[DFT-PBE] Na2NdBiSb (P4/nmm): calculated band gap E_g = 0.00 eV
[AM05] CoNi4Cu5 (P-6m2), -1.5% biaxial strain in the (0001) plane: calculated band gap E_g = 0.00 eV
[DFT-HSE06] SiGe (Cm): calculated band gap E_g = 1.15 eV [lab value: Si0.5Ge0.5 (alloy, amorphous): optical gap 1.45 eV (film, hydrogenated a-Si,Ge:H, about 50 at.% Ge, glow discharge, Tauc plot)]
[DFT (LDA)] YAlB2N4 (P-6m2): calculated band gap E_g = 0.00 eV